Computed values

* PdAuAgIn (I-4m2, No. 119): RPA@r2SCAN formation energy -0.31 eV/atom
* In3SbSe2 (I4/mmm, No. 139), +0.8% uniaxial deformation along [110]: r²SCAN lowest optical phonon at the zone centre (negative if imaginary) 11.06 cm⁻¹